DFT results

Calculations on SmPd₂Bi (space group Fm3̄m) (compare: mixture) with RPBE against the same mixture yield an energy above the competing-phase mixture (RPBE) of 75 meV per atom.